DFT results

* ferroelectric Pca2_1 Hf0.5Zr0.5O2(001) film sandwiched between O-terminated IrO2(100) electrodes under short-circuit conditions, 8 cation planes thick, ordered alloy, rutile IrO2 strained to fit the film, abrupt single-domain model, polarization counted from cubic fluorite, with 1/2 O added for each outermost cation at its top interface, polarized toward the top interface, reached by spontaneous reversal from the opposite polarity: TASK on r2SCAN+rVV10 geometries (remark: not checked against measurements) out-of-plane electric field E_film (negative if opposed to the polarization P) -6.3 MV/cm
* W(110), with half a layer of O in threefold hollows (2×1), after adsorbing 7.1 Cl per nm², removal of one surface atom as WO2Cl2(g), 1.13 nm² cell: RPBE//r2SCAN+rVV10 (remark: not checked against measurements; a rebuilt layer, which a real surface needn't reach; an upper bound) removal energy at the easiest site found, with any ligands taken from the surface 0.41 eV
* C-type yttria, calcium atom occupying an yttrium lattice site (Ca_Y), on the Y site with 6 O neighbours at a mean 2.28 Å, net spin 1 μB at charge 0 and 0 μB at charge -1: HISS (remark: the same atoms are lower as another defect) generalized coordinate change ΔQ, charge states 0/-1 2.90 amu^½ Å, largest atom displacement on changing charge state, 0/-1 0.17 Å
* H interstitial close to the Si(001)/HfSiO4 interface, 0.2 Å into the amorphous HfSiO4 from interface 1, the upper (001) face of Si against HfSiO4, bonded to 1 Si at charge +1, bonded to 1 Si at charge -1: HSE06 (remark: one site in one model; one charge is only metastable; its rebonding leaves an atom further out short of a bond; not converged with the cell's size; this method missed its lab check) (+1/0) charge transition level above the Si VBM 2.01 eV, E_c − E(+1/0), Si -0.89 eV, Fermi level above the amorphous HfSiO4 VBM at which charge states +1 and 0 have equal formation energy 4.78 eV, CTL (+1/0) depth below the a-HfSiO4 CBM 1.12 eV
* clean α-Al2O3(0001), F atom (bonded to C) of intact adsorbed CH2F2, coverage 0.73 per nm²: r2SCAN on r2SCAN+rVV10 geometries Bader charge on F in the ground state -0.66 e, QTAIM charge of F in the presence of the core hole, including the hole's charge 0.09 e, Bader electrons gained by the adsorbate upon core-hole creation (overestimates the charge transfer) 0.13
* fluorinated monoclinic HfO2(-111), with 18.3 F per nm², one impact of a neutral 25 eV Ar atom, incident at 30° from the normal, on a line that passes 1.72 Å from F 1.0 Å above the top and 1.09 Å from Hf 0.5 Å below the top, slab at 0 K: r2SCAN molecular dynamics (remark: one trajectory, not a mean) highest recoil energy among the slab's fluorine atoms 6.85 eV
* Ge (germanium), phosphorus–sulfur complex (P_Ge–S_Ge), at the measured lattice, charge +1, C3v symmetry, local vibrational mode: the 2nd highest of 2, 2-fold degenerate: r²SCAN wave number within the harmonic approximation 311 cm-1, harmonic frequency calculated in the 64-atom host supercell with one k-point 307 cm-1, harmonic wavenumber ω for the ³⁴S-labeled defect (³⁴S replacing its own ³²S) 306 cm-1
* a single N adatom on Au(100): RPBE (remark: the same calculation in r2SCAN+rVV10 missed its lab check on barriers) lowest-barrier direction's hop activation energy 0.272 eV
* amorphous multicomponent oxide with In, Ga and Zn cations in a mole ratio of 10:1:1, O atom (bonded to 4 In at 2.10 to 2.26 Å), defect-free, quenched sample 7: LAK on r2SCAN geometries (remark: such values missed their lab check; a learned potential made the glass) ¹⁷O quadrupolar coupling constant C_Q -2.79 MHz
* aqueous-phase reaction Hf(OH)3-OHf(OH)3 + H2C2O4 breaking the Hf-O bond (cluster model of HfO2), 3 further explicit waters, etchant at 1 mol/L, a path on which the metal first binds the new group: PBE0-D3(BJ)/SMD//B3LYP-D4 (remark: this method missed its lab check; the metal has fewer neighbors than in many solids, so may react far more easily than its film; the metal may hold too few waters; ωB97M-V's barriers on metals are below measured ones; forms with a further bridge, which can be much lower, were left out) Gibbs free energy barrier at 25 °C (largest rise from the reactants or any preceding minimum, including off-path minima) 57.9 kJ/mol, log10 of the per-bond transition state theory rate in s⁻¹ at 25 °C in 1 M etchant 2.6
* cubic TiN (titanium mononitride) (No. 225), iridium diffusion via vacancies, on Ti's site, paired with a vacancy of Ti: PBEsol on r2SCAN geometries (remark: not checked against measurements) solute–vacancy binding energy (positive = attractive) 0.41 eV
* α-cristobalite SiO2(101) surface with 4.9 single silanol groups/nm², reaction O-H* + BCl3 + NMe3 → O-BCl2* + NMe3·HCl (first ligand exchange), 1.63 nm² cell: r2SCAN+rVV10 (remark: not checked against measurements; other bonds change too) energy of the separated products relative to the separated reactants -1.41 eV, relative energy of the adsorbed product state before desorption (separated reactants = 0) -2.66 eV, energy required to desorb the gaseous product 1.25 eV
* gaseous MnCp(C2Me2)(CO), name: (2-butyne)(carbonyl)(cyclopentadienyl)manganese: PBE0-D3(BJ)//ωB97X-D3(BJ) (remark: the singlet is spin-contaminated, so the true gap may differ much; a ground state's spin is unsure) triplet-to-singlet electronic energy change 0.18 eV
* HF adsorbed on Si-terminated ZrSi2(021) (axes c < a < b): r2SCAN+rVV10//rev-vdW-DF2 (remark: the same calculation in rev-vdW-DF2 missed its lab check) adsorption energy E_ads (negative = bound) -0.50 eV
* dissociation of aqueous [HfF(OH)3(H2O)3] into [HfF(OH)4(H2O)]⁻, H⁺ and H2O: ωB97M-V/SMD//B3LYP-D4 with 12 explicit outer waters (remark: this method missed its lab check; the method's mean absolute error on like measurements is 1.6 log units) acid dissociation constant (pKa) at 25 °C 6.9, standard Gibbs free energy of reaction at 25 °C 39.1 kJ/mol
* β-silicon nitride, oxygen–hydrogen complex (O_N–H_i), on the N site with 3 Si neighbours at a mean 1.74 Å, net spin 1 μB at charge -1 and 0 μB at charge -2, in a metastable form at charge -1: HISS (remark: one charge is never the lowest (negative U); it has rearranged away from the named sites; the pair isn't bound at some charges; this method missed its lab check) (−1/−2) thermodynamic transition level above the valence band edge 4.58 eV, (−1/−2) thermodynamic transition level below the conduction band edge 2.05 eV
* C2H5 + O → CH3CH + OH reaction with all species adsorbed on Ir(100): optB88-vdW//rev-vdW-DF2 (remark: the same calculation in rev-vdW-DF2 missed its lab check) E_TS − E_IS, with the reactants adsorbed separately as the initial state 0.73 eV
* amorphous multicomponent oxide with In, Ga and Zn cations in a mole ratio of 1:3:6, O atom (bonded to 2 Ga and 1 Zn; 2.92 Å from the defect) at an O vacancy (charge 0; the missing O was bonded to 4 Zn; nearest metals Zn at 1.6 Å, Zn at 1.8 Å, Zn at 1.8 Å, Zn at 2.9 Å and Zn at 3.1 Å): HSE06 on r2SCAN geometries (remark: such values missed their lab check; a learned potential made the glass) ¹⁷O quadrupolar coupling constant C_Q 5.67 MHz
* Si(100)-(2×1), with one OH and one H on each dimer, and every OH on the same side of the row, reaction O-H* + Ta(NMe2)5 → O-Ta(NMe2)4* + HNMe2 (first ligand exchange), 1.18 nm² cell: r2SCAN+rVV10 (remark: its k-points omit Γ, so the gap may be too wide) ε_HOMO of the starting slab relative to the vacuum level -4.93 eV, vacuum-aligned lowest empty level of the slab before the surface reaction -3.39 eV, slab HOMO energy vs. vacuum after reaction (any gas-phase product removed) -4.40 eV
* uncovered (110) face of molybdenum, band of the rock of CH3 bonded to Mo and Si (the 3rd highest in wavenumber of 3 such; one mode per cell) at the reacting site before the step Cl* + SiMe3* → SiMe3Cl (earlier: SiMe3Cl dissociates at its bond to Cl), 1.1 nm² cell: r2SCAN+rVV10 (remark: such values missed their lab check in r2SCAN+rVV10) wave number (harmonic) 709 cm-1, harmonic wavenumber with deuterium substituted for hydrogen 536 cm-1
* 4H-SiC(11-20) with 7.5 Br per nm² adsorbed onto the initially bare surface, 1.07 nm² cell: r2SCAN+rVV10 (remark: from a provisional projection) initial-state average ICOHP of the back bonds to C left unbroken, for surface Si that gains 1 added Br neighbours -8.54 eV, mean ICOHP of the intact Si–C back bonds after modification, for surface Si bonded to 1 added Br -7.48 eV
* beta-gallium(III) oxide, lithium–silicon complex (Li_Ga–Si_Ga), charge 0, spin 1/2, on the Ga site with 4 O at a mean 1.84 Å and the Ga site with 4 O at a mean 1.84 Å, about C1 symmetry, nucleus: Li with 4 O at 1.86 to 1.99 Å, part of the defect, 1.99 Å from the atom with the most spin: r2SCAN on HSE06 geometries ⁷Li isotropic hyperfine coupling constant -2.98 MHz, anisotropic ⁷Li hyperfine constant b (A∥ = a + 2b) 2.29 MHz, quadrupole coupling constant χ(⁷Li) 0.19 MHz, integrated spin magnetization in the atom's Voronoi volume -0.005 electrons
* the reaction ZrCp2Cl2* → ZrCpCl2* + (Cp)* on Al-terminated D023-ZrAl3(110): RPBE//rev-vdW-DF2 (remark: DFT didn't follow the whole path) activation barrier relative to the adsorbed reactant 1.19 eV, transition-state energy relative to the gas-phase reactant 1.18 eV
* tetragonal NbP (niobium phosphide) (No. 109), freestanding 1.75-nm-thick (112)-oriented thin film, 16 atomic layers, unlike faces with the top one Nb-terminated, 300 K, current along [11-1]: r²SCAN (remark: not checked against measurements; magnetic here, unlike the bulk, perhaps spuriously; functionals differ widely on its moments) ballistic electrical conductance per unit width with a rigid -0.2 eV shift of the Fermi level 2.55 G₀/nm, ballistic electrical conductance per unit width with a rigid -0.1 eV shift of the Fermi level 2.56 G₀/nm, ballistic electrical conductance per unit width with a rigid +0.1 eV shift of the Fermi level 2.51 G₀/nm, ballistic electrical conductance per unit width with a rigid +0.2 eV shift of the Fermi level 3.53 G₀/nm